Computed values

DFT-r2SCAN gives interstitial O in amorphous InGaZnO4 of low density (5.53 g/cm³) (at a site where it rests at charge 0 as a peroxide ion, with O bonded to Zn at 1.89 Å, In at 2.10 Å, and O bonded to Ga at 1.88 Å, Zn at 2.13 Å, Fermi level at the conduction band minimum, against ½O2) (remark: a learned potential made the glass; not checked against measurements, and a related check on crystals missed; one site in one model; includes a lasting rearrangement of the glass) a formation energy (charge -2) of -0.44 eV.

DFT-HSE06 predicts that Ta replacing Mo in rhombohedral MoS2 (remark: this method missed its lab check) has a highest stable charge of 0.00 e and a lowest stable charge of -1 e.

r2SCAN ΔSCF predicts that a Ga atom (neighbours O at 1.83, 1.96, 1.98 and 2.05 Å; H at 1.67 Å; nearest metal Zn at 2.99 Å; 1.67 Å from the defect) at an O vacancy holding one H (charge -1; as H on metal; the missing O was bonded to 3 Ga; nearest metals Ga at 1.8 Å, Ga at 2.0 Å, Ga at 2.3 Å, In at 2.8 Å and Ga at 2.9 Å) in amorphous 1:4:1 indium-gallium-zinc oxide (remark: not checked against measurements; a learned potential made the glass; metals trap two of the electrons, and in HSE06 such forms are almost never as stable as charge +1; includes a lasting rearrangement of the glass; without the cell's charged background, about 0.2 eV higher per unit of positive charge) has a core-level Ga 2p binding-energy shift (relative to its element's mean in the defect-free film) of 0.34 eV.

CCSD(T)//PBE0-D3(BJ) predicts that the gas-phase reaction GaH2(OEt) → GaH3 + MeCHO (remark: not checked against measurements) has a reaction enthalpy at 298 K of 130.6 kJ/mol.

DFT-r2SCAN gives an extra In atom in amorphous SiO2 of ordinary density, built by bond switching (charge +1, mean over cells' lowest sites) (remark: the glass is a bond-switching model) a Bader charge of In of 0.93 e and a net spin moment of 0 μB.

r2SCAN on r2SCAN+rVV10 geometries predicts that a freestanding (101)-oriented tetragonal Hf0.5Zr0.5O2 (P42/nmc) thin film with a thickness of 6 cation layers (indexed on a 3.6 × 3.6 × 5.2 Å cell, Hf and Zr in alternate planes, bare, doped with 2 Y for Hf and 1 O vacancy per 45 Å² cell, dopants in the second cation layer) (remark: the same calculation in r2SCAN+rVV10 missed its lab check; the doped film is only metastable with the dopants in the middle) has a segregation energy from the film's middle (negative if favorable) of -0.508 eV per Y.

transition-state theory on rev-vdW-DF2//r2SCAN+rVV10 gives the reaction HfCpCl3 → Hf(C5H5)Cl2* + Cl* (HfCpCl3 = trichloro(cyclopentadienyl)hafnium) at a full inhibitor layer of bis(dimethylamino)dimethylsilane (bound by SiMe2(NMe2)2 → SiC6H17N2* + ½ H2; 1.9 per nm²) on bare Ru(0001) surface (10 Pa gas pressure, 1.57 nm² cell) (remark: not checked against measurements; from a constrained structure, not a true saddle; the inhibitors move aside, over an unknown barrier; the top may be a constrained point on the way into the layer; with estimated vibrations) a log10 of the net rate per site in s⁻¹, ignoring competing reactions (150 °C) of -10.7, a log10 of the net rate per site in s⁻¹, ignoring competing reactions (250 °C) of -9.0 and a log10 of the net rate per site in s⁻¹, ignoring competing reactions (350 °C) of -8.1.

DFT-r2SCAN gives the 12 non-hydroxyl O atoms (those within 4 Å of the defect) at interstitial H (charge -1; as a hydroxyl; nearest metals In at 2.7 Å, In at 2.7 Å, In at 2.9 Å, In at 3.0 Å and Ga at 3.0 Å) in amorphous In-Ga-Zn oxide (In:Ga:Zn = 3:1:1) (remark: not checked against measurements; a learned potential made the glass; metals trap two of the electrons, and in HSE06 such forms are almost never as stable as charge +1; without the cell's charged background, about 0.2 eV higher per unit of positive charge) a mean initial-state O 1s binding-energy shift (relative to the same atoms without the defect) of 0.05 eV.

scalar-relativistic r2SCAN predicts that an isolated pair of neutral Cd and Tl atoms (lowest electronic state found, head-on collision, by centre-of-mass energy) (remark: not checked against measurements; lacks spin-orbit coupling, which matters here) has a distance of closest approach (at 1 eV) of 2.291 Å, a distance of closest approach (at 3 eV) of 2.094 Å, a distance of closest approach (at 10 eV) of 1.830 Å, a distance of closest approach (at 30 eV) of 1.572 Å and a distance of closest approach (at 100 eV) of 1.284 Å.

r2SCAN-D4//ωB97X-D3(BJ) gives the gas-phase dissociative ionization e⁻ + Si(OEt)4 → Si(OEt)3⁺ + OEt + 2 e⁻ (remark: not checked against measurements; a structure keeps a stray imaginary mode) a thermochemical threshold energy at 0 K of 10.86 eV.

rev-vdW-DF2//r2SCAN+rVV10 predicts that the reaction Al(Me2amd)* + F* + H(Me2amd)(g) → Al(Me2amd)2* + HF(g) (Me2amd = N,N'-dimethylacetamidinate) at a top Al atom (originally bonded to 5 F) on α-AlF3(11-20) (1.39 nm² surface cell) (remark: not checked against measurements) has a reaction energy of the ligand's uptake of -0.29 eV.

r2SCAN+rVV10//rev-vdW-DF2 gives the reaction Al(N(CH3)2)(C2H5)* → Al(C2H5)* + N(CH3)2* on Al-terminated γ-TiAl(110) (remark: this method puts whole depositions too far uphill; the slab's lower magnetic state isn't used) a reaction energy (each species adsorbed separately) of 0.24 eV.

transition-state theory on rev-vdW-DF2//r2SCAN+rVV10 gives the reaction [C4H4N]* + HfCl4 → Cl* + [C4H4N]HfCl3 at a full inhibitor layer of pyrrole (bound by pyrrole + OH* → C4H4N* + H2O; 3.3 per nm²) on OH-terminated amorphous HfO2 (6.7 OH nm⁻²) (10 Pa gas pressure, 1.19 nm² cell) (remark: not checked against measurements; from a constrained structure, not a true saddle; one patch of a glass that a learned potential made; the products lie above the transition state; with estimated vibrations) a Arrhenius activation energy of the reaction from the adsorbed state (250 °C) of 0.54 eV, a log10 of the rate constant of the reaction from the adsorbed state in s⁻¹ (250 °C) of 7.9 and a log10 of the reaction probability per collision (250 °C) of -2.7.

r2SCAN + a Boltzmann size-effect model gives Ni3Si (No. 221) (J ⟂ [100] within the (001) surface plane, single crystal, Fuchs-Sondheimer-type diffuse surfaces with p = 0) (remark: not checked against measurements; its bulk resistivity comes from a calculation that missed its lab check) a square-wire resistivity at 295 K (5 nm wide) of 72.0 μΩ cm, a square-wire resistivity at 295 K (10 nm wide) of 54.3 μΩ cm and a square-wire resistivity at 295 K (20 nm wide) of 44.9 μΩ cm.

LDA on r2SCAN+rVV10 geometries gives a ferroelectric Pca2_1 Hf0.5Zr0.5O2(001) film sandwiched between W(110) electrodes under short-circuit conditions (8 cation planes thick, ordered alloy, bcc W strained to fit the film, abrupt single-domain model, polarization counted from cubic fluorite, with 1/2 O removed and 1/2 F added for each outermost cation at its top interface, polarized away from the top interface) (remark: not checked against measurements) a shift of the top interface's electron barrier from the stoichiometric interface's of -0.24 eV.

B2GP-PLYP-D3(BJ)//ωB97X-D3(BJ) gives gaseous TiCl(NH3) (name: amminechlorotitanium) (remark: a ground state's spin is unsure) an electronic energy of the doublet relative to the quartet of 0.24 eV.

r2SCAN+rVV10 gives the etch step (*Ge)(*Si)SiF2 + HF(g) → (*Ge)SiF3 + *SiH (HF breaking the Si-Si back bond; once the site has reacted with 1 F2; Ge in place of one of the site's Si neighbours) on F/Si(100)-(2×1) with F-Si-Si-F dimers (1.18 nm² surface cell) a zero-point correction to the activation barrier (from the adsorbed state) of -0.12 eV, a zero-point correction to the transition-state energy (relative to the separated reactants) of -0.05 eV, a zero-point correction to the adsorption energy before reaction of 0.07 eV and a zero-point correction to the reaction energy (from the separated reactants to the product) of 0.04 eV.

transition-state theory on r2SCAN+rVV10 gives the etch step (*O)3Si(OH) + HF(g) + H2O(g) → (*O)3SiF + H2O(g) + H2O(g) (HF replacing OH, with H2O as the proton's relay) on amorphous SiO2 (4.1 OH/nm²) (starting geometry around one Si atom: Si-O bonds of 1.60, 1.63, 1.64 and 1.64 Å, in a cell of 1.45 nm²) (remark: this method missed its lab check on barriers; one patch of a glass that a learned potential made; one site of one small amorphous model; the products lie above the transition state; the surface is metastable, as it has a lower form) a log10 of the rate constant of crossing the barrier in s⁻¹ (from the adsorbed state, 25 °C) of -1.1, a log10 of the rate constant of crossing the barrier in s⁻¹ (from the adsorbed state, 250 °C) of 4.6 and a log10 of the rate constant of crossing the barrier in s⁻¹ (from the adsorbed state, 600 °C) of 7.6.

ωB97M-V//ωB97X-D3(BJ) predicts that the gas-phase dissociation [(ZnBr2)2]⁻ (rearranged) → ZnBr2⁻ + ZnBr2 (remark: not checked against measurements) has a dissociation energy at 0 K of 1.61 eV.

scalar-relativistic r2SCAN predicts that an isolated pair of neutral Cu and Rb atoms (lowest electronic state found) has a highest occupied orbital energy (0.25 Å apart) of -3.12 eV, a highest occupied orbital energy (0.3 Å apart) of -3.81 eV, a highest occupied orbital energy (0.35 Å apart) of -4.56 eV, a highest occupied orbital energy (0.4 Å apart) of -5.45 eV, a highest occupied orbital energy (0.45 Å apart) of -3.61 eV and a highest occupied orbital energy (0.5 Å apart) of -3.77 eV.

PBE0-D3(BJ)/SMD//B3LYP-D4 predicts that Si-Si scission by HF(aq) (Si model cluster: SiH2(OH)-SiH2OH) (3 additional explicit water molecules, 1 M etchant, associative mechanism) (remark: this method missed its lab check) has a Gibbs energy of the reactant complex relative to the separated reactants (25 °C) of 9.9 kJ/mol, a Gibbs energy of the first transition state relative to the separated reactants (Si-F forms, 25 °C) of 52.2 kJ/mol, a Gibbs energy of the first intermediate relative to the separated reactants (adduct, 25 °C) of 45.1 kJ/mol, a Gibbs energy of the second transition state relative to the separated reactants (Si-Si breaks, 25 °C) of 74.8 kJ/mol, a Gibbs energy of the second intermediate relative to the separated reactants (with the bond broken and a new group on the center, 25 °C) of 57.9 kJ/mol and a Gibbs energy of the third transition state relative to the separated reactants (4 H transfers, 25 °C) of 65.6 kJ/mol.

rev-vdW-DF2 gives the surface reaction NH2(ads) + O(ads) → NH(ads) + OH(ads) on Al/Ni-terminated NiAl(110) a N-H distance in the transition state (breaking bond) of 1.45 Å, a H-O distance in the transition state (forming bond) of 1.16 Å, a magnitude of the transition state's imaginary frequency (rigid slab) of 1093 cm-1, a net Bader charge on the adsorbate in the transition state of -2.14 e and a zero-point correction to the forward barrier of -0.15 eV.

r2SCAN + Boltzmann transport with a constant mean free path predicts that LuOs2 (No. 194) (structure optimized with r2SCAN) (remark: not checked against measurements) has a transverse orbital magnetoresistance Δρ/ρ (averaged over three axes, with field times mean free path at 100 T nm) of 1.8 %, a transverse orbital magnetoresistance Δρ/ρ (averaged over three axes, with field times mean free path at 1000 T nm) of 46 %, a longitudinal orbital magnetoresistance Δρ/ρ (averaged over three axes, with field times mean free path at 100 T nm) of 0.71 % and a longitudinal orbital magnetoresistance Δρ/ρ (averaged over three axes, with field times mean free path at 1000 T nm) of 15 %.

ωB97M-V/C-PCM//B3LYP-D4 with no outer waters and a literature proton hydration energy predicts that the aqueous-phase deprotonation step [VOF3(HF)(H2O)] → [VOF4(H2O)]⁻ + H⁺ (remark: the same calculation in ωB97M-V/SMD missed its lab check) has a pKa at 25 °C of -12.0.

DFT-HSE06 predicts that O-deficient, N-doped monoclinic ZrO2 (P21/c), 3.12% of anion sites holding N and 1.56% of O sites empty for charge neutrality (fully relaxed Zr32O61N2 supercell) (remark: not checked against measurements) has a mean optical permittivity of 4.59.

a collision-limit estimate on ωB97M-V//PBE0-D3(BJ) gives the gas-phase reaction InCl2(NCO) → InCl2 + NCO (remark: not checked against measurements) a log10 of an upper bound on the high-pressure rate constant in s⁻¹ (200 °C) of -19.4, a log10 of an upper bound on the high-pressure rate constant in s⁻¹ (300 °C) of -12.8 and a log10 of an upper bound on the high-pressure rate constant in s⁻¹ (400 °C) of -8.2.

r2SCAN+rVV10 gives Sc replacing In in zinc-blende InAs a distance from the Sc atom to its nearest neighbour, As (charge 0) of 2.62 Å and a displacement of the Sc atom from the lattice site (charge 0) of 0.11 Å.

r2SCAN+rVV10 gives the reaction Cl* + H* → HCl(g) (recombinative desorption) at the two atoms of one dimer (Ge-Cl and Ge-H) on otherwise clean Ge(001)-2×1 under +1.5% in-plane strain (2.64 nm² surface cell) a zero-point correction to the activation barrier of -0.05 eV and a zero-point correction to the reaction energy (to the separated products) of -0.06 eV.

optB88-vdW//rev-vdW-DF2 gives fluorine adatom on Si-terminated PtSi(011) (axes chosen so that b < a < c) (remark: the same calculation in rev-vdW-DF2 missed its lab check) an adsorption energy (negative if bound) of -5.66 eV and a formation energy (against HF(g) and H2(g)) of -1.86 eV.

r2SCAN-D4/SMD//B3LYP-D4 predicts that Si–O bond scission by water in the aqueous phase for silicon oxynitride modeled as the Si(NHSiH3)2(OH)-OSiH3 cluster (3 additional explicit water molecules, pure water, associative mechanism) (remark: this method missed its lab check; the change with temperature is unreliable) has a log10 of the Eyring rate per bond in s⁻¹ (80 °C, in pure water) of 0.4 and a log10 of the Eyring rate per bond in s⁻¹ (160 °C, in pure water) of 0.8.

ωB97M-V//ωB97X-D3(BJ) gives gaseous CH2BrI (name: bromoiodomethane) (remark: not checked against measurements; spin-contaminated) an anion vertical detachment energy (the anion is in loosely held pieces) of 3.18 eV.

RPBE ΔSCF on r2SCAN+rVV10 geometries gives a Cl atom (in Cl4Nb; bonded to Nb, and to Rh of the surface; one of 3 alike) of reacted NbCl5 (split into Cl4Nb (on Rh) and Cl (on Rh)) on bare Rh(111) (coverage 1.01 per nm²) (remark: its lab check passed, but had no case like this; other products may be lower) a core-level Cl 2p3/2 binding energy (from the Fermi level, calibrated to one measured line) of 198.50 eV.